First-principles data

compound; system; method; nearest-neighbour O–C distance, charge state 0 [angstrom]
β-silicon carbide; O interstitial (O_i); r2SCAN meta-GGA; 1.40